First-principles data

* In3AlP4 (space group I-42m, No. 121), (100) in-plane biaxial strain of -0.8%: r2SCAN average volume per atom 24.1 Å^3/atom
* MoWS6 (space group C2/m, No. 12): SCAN+rVV10 (remark: doubtful: the cell and its end members may not have kept one structure) formation energy referenced to the Imma phases of MoS3 and WS3 -1.422 meV atom⁻¹
* Li2CdSn (space group F-43m, No. 216): r2SCAN average volume per atom 19.4 Å^3/atom
* Si2GeSn (space group Fmm2, No. 42), uniaxial strain ∥ [001]: +1.5%, transverse dimensions constant: LDA total energy per atom referenced to zero strain 2.024 meV atom⁻¹, applied uniaxial stress (σ > 0 for tension) 1.704 GPa
* BaRh2Cd (space group R-3m, No. 166): PBEsol (remark: doubtful: it relaxed to a cell whose proportions differ from the given one's by over 8%) average volume per atom 24.8 Å^3/atom
* Mg2CoAg (space group P4/mmm, No. 123): r2SCAN (remark: doubtful: a missing or small moment may come from starting with too little spin, or none) elastic stiffness coefficient c13 71.47 GPa, elastic stiffness coefficient c33 100.4 GPa, elastic stiffness coefficient c44 65.90 GPa
* SrH4O2Cl2 (space group C2/m): LDA total (electronic + ionic) dielectric constant 5.1
* Al3AsSb2 (space group Imm2, No. 44): LDA (remark: without LO-TO splitting) highest optical phonon frequency at Γ 350 cm⁻¹
* CrSnGe (space group I4mm, No. 107): PBEsol+DMFT highest long-lived on-site d-electron moment in the paramagnetic (PM) phase 0.529 Bohr magnetons, maximum short-time (τ = 0) d-shell moment 2.081 Bohr magnetons, quasi-particle mass in units of the bare band mass 1.509
* Mg3Sr3As4P2 (space group P-62m, No. 189): PET-OMAD-S (machine-learned potential) (remark: doubtful: the cells may differ in a second way, such as a distortion that only some of them made, so their differences needn't come from the stated change; without LO-TO splitting) highest optical phonon frequency at Γ 393 cm⁻¹
* γ-InSe (space group R3m): r2SCAN+D3(BJ) average volume per atom 29.6 Å^3/atom
* Sr6Te5Se (space group C2/m, No. 12): PBEsol (remark: doubtful) electron effective mass m* 0.34 m0
* Cr4N (space group Cmmm): MACE-MPA-0 (machine-learned potential) (remark: without LO-TO splitting) highest optical phonon frequency at Γ 617 cm⁻¹
* Au2HgGeS2Se2 (space group C2, No. 5): PET-OMat-S+D3(BJ) (machine-learned potential) E_form -0.14 eV/atom
* Pb5ZnS3Se3 (space group R3, No. 146): r2SCAN+rVV10+SOC E_form -0.42 eV/atom
* In5P2As2Sb (space group Cm, No. 8), uniaxial [100] strain of +0.8%: HISS+SOC calculated direct gap Eg,dir 0.754 eV, total energy per atom referenced to zero strain 0.581 meV atom⁻¹, applied uniaxial stress (σ > 0 for tension) 0.835 GPa